{"compound": "BaAlBr6", "space_group": "Fm-3m", "system": "at 6 GPa", "method": "PBEsol", "theoretical band gap [eV]": 0.00}
{"compound": "Mg₂ZrTiN₄", "space_group": "P2/m, No. 10", "method": "r2SCANh", "theoretical band gap [eV]": 1.53}
{"compound": "TeO2", "space_group": "C2/c", "method": "DD-RSH-CAM", "theoretical band gap [eV]": 4.56, "lab value": "TeO2 (amorphous): optical gap = 3.79 eV (UV optical absorption)"}
{"compound": "NbCo₄Mo₅", "space_group": "P4/mmm, No. 123", "method": "r²SCAN", "theoretical band gap [eV]": 0.00}
{"compound": "La₂TaNbO₈", "space_group": "C2, No. 5", "system": "(100) biaxial strain, ε = -1.6%", "method": "PBE0", "theoretical band gap [eV]": 6.13}
{"compound": "Co₂Rh₄Ni₅", "space_group": "P1̄, No. 2", "method": "HISS", "theoretical band gap [eV]": 0.00}
{"compound": "PtFe₂CoNi", "space_group": "P4mm, No. 99", "method": "r²SCAN", "theoretical band gap [eV]": 0.00}
{"compound": "MnF₂", "space_group": "I4/mmm, No. 139", "method": "PBEsol", "theoretical band gap [eV]": 2.42, "lab value": "MnF2 (rutile, P42/mnm): band gap = 9.0 eV"}
{"compound": "Sc₃CoZn₂", "space_group": "P4/mmm, No. 123", "method": "PBEsol", "theoretical band gap [eV]": 0.00}
{"compound": "Ni₃GaVSe₈", "space_group": "R3m, No. 160", "system": "cell parameters taken from Mn₃GaVSe₈", "method": "r²SCAN", "theoretical band gap [eV]": 0.00}
{"compound": "RuAgF₆", "space_group": "P3̄1c, No. 163", "method": "r2SCANh", "theoretical band gap [eV]": 1.64}
{"compound": "lonsdaleite (C)", "space_group": "P63/mmc", "method": "PBE0", "theoretical band gap [eV]": 5.17, "lab value": "C (phase not stated): band gap = 5.5 eV (indirect)"}
{"compound": "Mg₂BeCd₃Te₆", "space_group": "P3m1, No. 156", "method": "HSE06", "theoretical band gap [eV]": 1.97}
{"compound": "Fe₃GaIn₂", "space_group": "P4/mmm, No. 123", "method": "HSE06", "theoretical band gap [eV]": 0.00}
{"compound": "Sc₆Bi₂SbTe₃", "space_group": "C2/m, No. 12", "system": "(001) biaxial strain, ε = -4.5%", "method": "MS1", "theoretical band gap [eV]": 0.00}
{"compound": "ZnS", "space_group": "P3m1, No. 156", "system": "pressure: 2 GPa", "method": "r2SCAN+D3(BJ)-ATM", "theoretical band gap [eV]": 2.87, "lab value": "ZnS (phase not stated) at ambient pressure: band gap = 3.8 eV (298 K)"}
{"compound": "InSiS₃", "space_group": "P3̄1m, No. 162", "method": "DD-r2SCANH", "theoretical band gap [eV]": 2.64}
{"compound": "Ti₂O", "space_group": "P4₂/mnm, No. 136", "method": "r²SCAN", "theoretical band gap [eV]": 0.00}
{"compound": "21R-SiC", "system": "-2% strain applied along the [11̄00] axis", "method": "PBEsol", "theoretical band gap [eV]": 1.45, "lab value": "unstrained SiC (21R, R3m): band gap = 2.86 eV (exciton energy gap, at 4.2 or 6 K)"}
{"compound": "Cd₂Mg₂SeTe₃", "space_group": "P3m1, No. 156", "method": "SCAN+rVV10", "theoretical band gap [eV]": 1.58}
{"compound": "TaCu₅", "space_group": "P6̄2m, No. 189", "method": "rev-vdW-DF2", "theoretical band gap [eV]": 0.00}
{"compound": "Sr₂GaSiN", "space_group": "P2₁/m, No. 11", "method": "HSE06", "theoretical band gap [eV]": 0.62}
{"compound": "Rh₅GaP", "space_group": "P4/mmm, No. 123", "method": "HSEsol", "theoretical band gap [eV]": 0.00}
{"compound": "SrAuIn", "space_group": "Pnma, No. 62", "system": "(001) biaxial strain, ε = +1.5%", "method": "HSE06", "theoretical band gap [eV]": 0.00}
{"compound": "Zr₂N₂Te", "space_group": "P3̄m1, No. 164", "system": "-0.75% strain applied along the [112̄0] axis", "method": "r2SCAN-L", "theoretical band gap [eV]": 0.00}
{"compound": "Mn₃Co₄", "space_group": "I4/mmm, No. 139", "method": "MS1", "theoretical band gap [eV]": 0.00}
{"compound": "Ba₂ZnO₃", "space_group": "Immm, No. 71", "system": "+1% strain applied along the [100] axis", "method": "GW (G0W0@HSE06)", "theoretical band gap [eV]": 2.29}
{"compound": "Sc₈Pt₄Cu₂ZnCd", "space_group": "P2/m, No. 10", "system": "(001) biaxial strain, ε = -2.4%", "method": "rev-vdW-DF2", "theoretical band gap [eV]": 0.00}
{"compound": "RbFeF6", "space_group": "R-3m", "system": "on the lattice of RbRuF6", "method": "PBEsol", "theoretical band gap [eV]": 1.55}
{"compound": "Sr2Pb4I11Br", "space_group": "Pm", "method": "HSE06", "theoretical band gap [eV]": 3.01}
{"compound": "C₁₀H₄Cl₂N₂S", "space_group": "P1̄, No. 2", "system": "pressure: 1.5 GPa", "method": "r2SCAN+D3(BJ)", "theoretical band gap [eV]": 1.46}
{"compound": "Zr₂NbReS₈", "space_group": "Imm2, No. 44", "system": "+1.5% strain applied along the [001] axis", "method": "r²SCAN", "theoretical band gap [eV]": 0.00}